Task: estimate the r2SCAN result for an O atom (bonded to 3 In and 1 Ga; 3.59 Å from the defect) at an O vacancy holding two H (charge +2; as one H on metal and a hydroxyl; the missing O was bonded to 3 In and 1 Ga; nearest metals Ga at 1.9 Å, In at 2.3 Å, In at 2.4 Å, In at 2.6 Å and In at 3.5 Å) in amorphous InGaZnO₄ with a low mass density of 5.53 g cm⁻³ (remark: such values missed their lab check; a learned potential made the glass; includes a lasting rearrangement of the glass).
Answer: ¹⁷O NMR quadrupolar coupling parameter C_Q -2.33 MHz and asymmetry parameter η of the electric field gradient tensor 0.13